Calculated properties

crystal & space group & system & theory & remark & result \\
\hline
C & Fd-3m, no. 227 & sulfur-vacancy complex (V$_{C}$–S$_{C}$), overall spin moment 0 μB when the defect charge is 0, 1 μB when it is -1 & HSE06 + one-dimensional multiphonon theory & other routes probably dominate; such values missed their lab check badly, and real capture can be far faster & direct multiphonon electron capture cross-section at room temperature, charge state 0 2.7e-24 cm²; direct multiphonon electron capture cross-section at 150 K, charge state 0 2.6e-24 cm²; direct multiphonon electron capture cross-section at 450 K, charge state 0 5.3e-24 cm²; direct multiphonon electron capture coefficient at room temperature for the defect in charge state 0 4.5e-17 cm³/s; activation energy of the electron capture cross-section near 300 K, charge state 0 0.02 eV \\
4H-CSi & P6$_{3}$mc, no. 186 & defect pair of a missing carbon atom and substitutional oxygen on the carbon site (V$_{C}$–O$_{C}$), first defect on the hexagonal (h) and second on the cubic (k) C site, net magnetic moment 1 μB when the charge is +1 and 0 μB when it is 0 & HSE06 + one-dimensional multiphonon theory & from an extrapolated curve; other routes probably dominate; such values missed their lab check badly, and real capture can be far faster & hole capture cross section by direct multiphonon emission at room temperature for the defect in charge state 0 2e-20 cm²; hole capture cross section by direct multiphonon emission at 150 K for the defect in charge state 0 1.5e-20 cm²; hole capture cross section by direct multiphonon emission at 450 K for the defect in charge state 0 4.3e-20 cm²; hole capture coefficient C$_{p}$ at room temperature by direct multiphonon capture, initial charge state 0 1.9e-13 cm³/s; E$_{a}$ of the hole-capture cross-section σ$_{p}$(T) around 300 K (initial charge state q = 0) 0.03 eV \\
α-quartz O$_{2}$Si & - & defect pair of a missing oxygen atom and substitutional aluminum on the silicon site (V$_{O}$–Al$_{Si}$), overall spin moment 1 μB when the defect charge is 0, 0 μB when it is -1 & HISS + one-dimensional multiphonon theory with HSE06 coupling & one charge is never the lowest (negative U); from an extrapolated curve; other routes probably dominate; depends on where the coupling is taken; such values missed their lab check badly, and real capture can be far faster & hole capture cross section by direct multiphonon emission at room temperature for the defect in charge state -1 4.5e-21 cm² \\
beta-Si3N4 & P63/m & Ge on Si's site next to P on Si's site, net spin 0 μB at charge -1 and 1 μB at charge -2, in a metastable form at charge -2 & HISS + one-dimensional multiphonon theory with HSE06 coupling & it has rearranged away from the named sites; one charge is never the lowest (negative U); such values missed their lab check badly, and real capture can be far faster & direct multiphonon electron capture cross-section at room temperature, charge state -1 2e-19 cm² \\
rutile GeO$_{2}$ & P4$_{2}$/mnm, no. 136 & substitutional silver on the germanium site (Ag$_{Ge}$), μ$_{tot}$(q = +1) = 0 μB, μ$_{tot}$(q = 0) = 1 μB, q = +1 in a metastable atomic configuration & r²SCAN + one-dimensional multiphonon theory with HSE06 coupling & from an extrapolated curve; other routes probably dominate; such values missed their lab check badly, and real capture can be far faster & direct multiphonon electron capture cross-section at room temperature, charge state +1 2.7e-20 cm² \\
hexagonal BN & - & substitutional beryllium on the boron site (Be$_{B}$), overall spin moment 1 μB when the defect charge is 0, 0 μB when it is -1 & DD-r²SCAN + one-dimensional multiphonon theory with HSE06 coupling & from an extrapolated curve; near or past the s-wave limit, so it only shows fast capture; such values missed their lab check badly, and real capture can be far faster & hole capture cross section by direct multiphonon emission at room temperature for the defect in charge state -1 3e-14 cm² \\
GaInO$_{4}$Zn & P2/m, no. 10 & defect pair of substitutional lithium on the zinc site and substitutional fluorine on the oxygen site (Li$_{Zn}$–F$_{O}$), ordered-cation cell, O site, neighbours 3 In + 1 Zn, d$_{avg}$ = 2.12 Å, M = 1 μB (q = +1), M = 0 μB (q = 0), metastable at q = +1 & HSE06 + one-dimensional multiphonon theory & from an extrapolated curve; such values missed their lab check badly, and real capture can be far faster & hole capture cross section by direct multiphonon emission at room temperature for the defect in charge state 0 6e-17 cm²; hole capture cross section by direct multiphonon emission at 150 K for the defect in charge state 0 5.1e-18 cm²; hole capture cross section by direct multiphonon emission at 450 K for the defect in charge state 0 1.9e-16 cm²; hole capture coefficient C$_{p}$ at room temperature by direct multiphonon capture, initial charge state 0 4.9e-10 cm³/s; E$_{a}$ of the hole-capture cross-section σ$_{p}$(T) around 300 K (initial charge state q = 0) 0.08 eV \\
fluorite CaF$_{2}$ & - & missing fluorine atom (V$_{F}$), overall spin moment 1 μB when the defect charge is 0, 0 μB when it is -1 & DD-r²SCAN + one-dimensional multiphonon theory with HSE06 coupling & near or past the s-wave limit, so it only shows fast capture; such values missed their lab check badly, and real capture can be far faster & direct multiphonon electron capture cross-section at room temperature, charge state 0 5.3e-14 cm² \\
monoclinic O$_{2}$Zr & - & nitrogen at an interstitial site (N$_{i}$), overall spin moment 0 μB when the defect charge is -1, 1 μB when it is -2 & DD-r²SCAN + one-dimensional multiphonon theory with HSE06 coupling & a lower electronic state was found; one charge is never the lowest (negative U); one vibration describes it poorly; the carrier changes its orbital on the way; the host also self-traps holes; other routes probably dominate; such values missed their lab check badly, and real capture can be far faster & hole capture cross section by direct multiphonon emission at room temperature for the defect in charge state -2 6.7e-23 cm² \\
sapphire (Al$_{2}$O$_{3}$) & - & defect pair of a missing oxygen atom and substitutional nitrogen on the oxygen site (V$_{O}$–N$_{O}$), overall spin moment 0 μB when the defect charge is +1, 1 μB when it is 0 & r²SCAN + one-dimensional multiphonon theory with HSE06 coupling & from an extrapolated curve; other routes probably dominate; such values missed their lab check badly, and real capture can be far faster & direct multiphonon electron capture cross-section at room temperature, charge state +1 1.3e-20 cm² \\
beta-Ga$_{2}$O$_{3}$ & C2/m, no. 12 & substitutional phosphorus on the oxygen site (P$_{O}$), O site, CN = 3 (Ga), d$_{avg}$ = 1.91 Å, M = 1 μB (q = +2), 0 μB (q = +1), metastable at q = +1 & HSE06 + one-dimensional multiphonon theory & one charge is never the lowest (negative U); the host also self-traps holes; the repulsion is overstated; such values missed their lab check badly, and real capture can be far faster & hole capture cross section by direct multiphonon emission at room temperature for the defect in charge state +1 7.8e-23 cm²; hole capture cross section by direct multiphonon emission at 450 K for the defect in charge state +1 1.2e-21 cm²; hole capture coefficient C$_{p}$ at room temperature by direct multiphonon capture, initial charge state +1 4.7e-16 cm³/s; E$_{a}$ of the hole-capture cross-section σ$_{p}$(T) around 300 K (initial charge state q = +1) 0.18 eV \\
Si-I & - & defect pair of an indium substitutional and an indium substitutional (In$_{Si}$–In$_{Si}$), overall spin moment 0 μB when the defect charge is 0, 1 μB when it is -1 & r²SCAN + one-dimensional multiphonon theory with HSE06 coupling & from an extrapolated curve; such values missed their lab check badly, and real capture can be far faster & direct multiphonon electron capture cross-section at room temperature, charge state 0 9e-17 cm² \\
wurtzite OZn & - & defect pair of a missing oxygen atom and substitutional copper on the zinc site (V$_{O}$–Cu$_{Zn}$), overall spin moment 1 μB when the defect charge is +2, 0 μB when it is +1 & DD-r²SCAN + one-dimensional multiphonon theory with HSE06 coupling & such values missed their lab check badly, and real capture can be far faster & direct multiphonon electron capture cross-section at room temperature, charge state +2 7.2e-14 cm² \\
HfZrO4 & Pc & C on O's site, on the O site with 2 Hf + 2 Zr neighbours at a mean 2.19 Å, net spin 0 μB at charge +2 and 1 μB at charge +1, in a metastable form at charge +2 & HISS + one-dimensional multiphonon theory with HSE06 coupling & one charge is never the lowest (negative U); other routes probably dominate; depends on where the coupling is taken; such values missed their lab check badly, and real capture can be far faster & direct multiphonon electron capture cross-section at room temperature, charge state +2 9.4e-20 cm² \\
zinc blende InP & F-43m, no. 216 & substitutional bismuth on the indium site (Bi$_{In}$), overall spin moment 0 μB when the defect charge is +2, 1 μB when it is +1 & DD-r²SCAN + one-dimensional multiphonon theory with HSE06 coupling & other routes probably dominate; such values missed their lab check badly, and real capture can be far faster & hole capture cross section by direct multiphonon emission at room temperature for the defect in charge state +1 4.3e-19 cm² \\
ZB AsGa & - & defect pair of a missing arsenic atom and substitutional tin on the gallium site (V$_{As}$–Sn$_{Ga}$), overall spin moment 0 μB when the defect charge is +2, 1 μB when it is +1 & DD-r²SCAN + one-dimensional multiphonon theory with HSE06 coupling & one charge is never the lowest (negative U); the carrier changes its orbital on the way; from an extrapolated curve; such values missed their lab check badly, and real capture can be far faster & direct multiphonon electron capture cross-section at room temperature, charge state +2 1.9e-14 cm² \\
monoclinic HfO2 & P21/c & Sc on Hf's site next to interstitial Cu, net spin 0 μB at charge +2 and 1 μB at charge +1 & r²SCAN + one-dimensional multiphonon theory with HSE06 coupling & the host also self-traps holes; such values missed their lab check badly, and real capture can be far faster & hole capture cross section by direct multiphonon emission at room temperature for the defect in charge state +1 1.1e-17 cm² \\
wurtzite AlN & - & defect pair of hydrogen at an interstitial site and substitutional scandium on the aluminum site (H$_{i}$–Sc$_{Al}$), overall spin moment 1 μB when the defect charge is 0, 0 μB when it is -1 & r²SCAN + one-dimensional multiphonon theory with HSE06 coupling & one charge is never the lowest (negative U); such values missed their lab check badly, and real capture can be far faster & direct multiphonon electron capture cross-section at room temperature, charge state 0 1.3e-21 cm² \\
tetragonal O$_{3}$SrTi & - & substitutional mercury on the titanium site (Hg$_{Ti}$), overall spin moment 1 μB when the defect charge is -1, 0 μB when it is -2 & HISS + one-dimensional multiphonon theory with HSE06 coupling & one charge is never the lowest (negative U); the carrier changes its orbital on the way; depends on the cell's size; may include a distortion of the host itself; such values missed their lab check badly, and real capture can be far faster & direct multiphonon electron capture cross-section at room temperature, charge state -1 1.8e-20 cm² \\
hexagonal GaN & - & defect pair of substitutional beryllium on the gallium site and substitutional boron on the gallium site (Be$_{Ga}$–B$_{Ga}$), overall spin moment 1 μB when the defect charge is 0, 0 μB when it is -1 & HISS + one-dimensional multiphonon theory with HSE06 coupling & the pair isn't bound at some charges; from an extrapolated curve; other routes probably dominate; such values missed their lab check badly, and real capture can be far faster & hole capture cross section by direct multiphonon emission at room temperature for the defect in charge state -1 9.5e-15 cm² \\
tetragonal rutile O$_{2}$Sn & - & substitutional bismuth on the tin site (Bi$_{Sn}$), overall spin moment 1 μB when the defect charge is 0, 0 μB when it is -1 & HSE06 + one-dimensional multiphonon theory & other routes probably dominate; such values missed their lab check badly, and real capture can be far faster & hole capture cross section by direct multiphonon emission at room temperature for the defect in charge state -1 2e-23 cm²; hole capture cross section by direct multiphonon emission at 150 K for the defect in charge state -1 7.3e-24 cm²; hole capture cross section by direct multiphonon emission at 450 K for the defect in charge state -1 1.3e-22 cm²; hole capture coefficient C$_{p}$ at room temperature by direct multiphonon capture, initial charge state -1 2e-16 cm³/s; E$_{a}$ of the hole-capture cross-section σ$_{p}$(T) around 300 K (initial charge state q = -1) 0.09 eV \\
cubic In$_{2}$O$_{3}$ & - & oxygen–indium divacancy (V$_{O}$–V$_{In}$), 6-coordinate In site, mean In–O bond length 2.19 Å, spin-only moments 1 μB (charge 0) and 0 μB (charge -1) & r²SCAN + one-dimensional multiphonon theory with HSE06 coupling & one charge is never the lowest (negative U); other routes probably dominate; such values missed their lab check badly, and real capture can be far faster & direct multiphonon electron capture cross-section at room temperature, charge state 0 3.1e-17 cm² \\
rutile O$_{2}$Ti & P4$_{2}$/mnm, no. 136 & substitutional osmium on the titanium site (Os$_{Ti}$), overall spin moment 2 μB when the defect charge is +2, 3 μB when it is +1 & r²SCAN + one-dimensional multiphonon theory with HSE06 coupling & depends on the cell's size; the host also self-traps holes; from an extrapolated curve; depends on where the coupling is taken; such values missed their lab check badly, and real capture can be far faster & hole capture cross section by direct multiphonon emission at room temperature for the defect in charge state +1 2.4e-17 cm² \\
A-La$_{2}$O$_{3}$ & - & substitutional carbon on the oxygen site (C$_{O}$), μ$_{tot}$(q = +4) = 0 μB, μ$_{tot}$(q = +3) = 1 μB, q = +3 in a metastable atomic configuration & DD-r²SCAN + one-dimensional multiphonon theory with HSE06 coupling & it has rearranged away from the named sites; one charge is never the lowest (negative U); from an extrapolated curve; depends on where the coupling is taken; such values missed their lab check badly, and real capture can be far faster & direct multiphonon electron capture cross-section at room temperature, charge state +4 6e-17 cm² \\
cubic GaP & - & substitutional antimony on the gallium site (Sb$_{Ga}$), overall spin moment 0 μB when the defect charge is +2, 1 μB when it is +1 & r²SCAN + one-dimensional multiphonon theory with HSE06 coupling & other routes probably dominate; such values missed their lab check badly, and real capture can be far faster & hole capture cross section by direct multiphonon emission at room temperature for the defect in charge state +1 7.4e-20 cm² \\
CuAu-I ordered As$_{2}$GaIn & P-4m2, no. 115 & substitutional copper on the gallium site (Cu$_{Ga}$), overall spin moment 1 μB when the defect charge is -1, 0 μB when it is -2 & HISS + one-dimensional multiphonon theory with HSE06 coupling & from an extrapolated curve; other routes probably dominate; such values missed their lab check badly, and real capture can be far faster & hole capture cross section by direct multiphonon emission at room temperature for the defect in charge state -2 7.8e-21 cm² \\
zinc blende GeSi & - & germanium divacancy (V$_{Ge}$–V$_{Ge}$), ordered alloy, total magnetic moment 1 μB for q = -1 and 0 μB for q = -2 & HSE06 + one-dimensional multiphonon theory & the same atoms are lower as another defect; from an extrapolated curve; such values missed their lab check badly, and real capture can be far faster & direct multiphonon electron capture cross-section at room temperature, charge state -1 4.2e-17 cm²; direct multiphonon electron capture cross-section at 150 K, charge state -1 7.5e-18 cm²; direct multiphonon electron capture cross-section at 450 K, charge state -1 7.7e-17 cm²; direct multiphonon electron capture coefficient at room temperature for the defect in charge state -1 8.6e-10 cm³/s; activation energy of the electron capture cross-section near 300 K, charge state -1 0.05 eV \\